MnPdAl2 (space group P4/mmm) was studied in TM, where its N(E) within ~0.2 eV of EF equals 0.382 states/eV per atom, its average Fermi velocity equals 5.073 10⁵ m/s, its spin polarisation of the electronic states near the Fermi level equals -37.96 % and its largest single-site spin moment (m_max) equals 2.173 Bohr magnetons.
TiAl5 (space group C2/m) was studied in rev-vdW-DF2, where its N(E) within ~0.2 eV of EF equals 0.695 states/eV per atom.
Within HSE06, the (001) surface of Ta2WGe6 (space group C222) (13.4 Å film) is found to have a N(E) within ~0.2 eV of EF of 0.419 states/eV per atom.
the La-Y-Pt compound LaYPt2 (space group Amm2) was studied in MS-B86bl, where its N(E) within ~0.2 eV of EF equals 0.661 states/eV per atom and its average Fermi velocity equals 4.831 10⁵ m/s.
The (10-11) surface plane of Ag-In compound Ag4In (space group R-3m) (10.3 Å slab) was studied in LDA (remark: doubtful), where its N(E) within ~0.2 eV of EF equals 0.290 states/eV per atom.
Within r2SCAN, the (010) surface plane of Hf2Zr2NbN5 (hafnium zirconium niobium nitride) (space group Imm2) (9.0 Å slab) is found to have a N(E) within ~0.2 eV of EF of 0.350 states/eV per atom.
Within r2SCAN+SOC, the (101) surface plane of Hf-Cu-Ga compound Hf2Cu2Ga (space group P4/mbm) (13.2 Å slab) is found to have a N(E) within ~0.2 eV of EF of 0.613 states/eV per atom.
A (100) film of BaIn3Bi (about 7 Å thick, with Ga for the outermost In) was studied in PBEsol+D3(BJ), where its N(E) within ~0.2 eV of EF equals 0.494 states/eV per atom.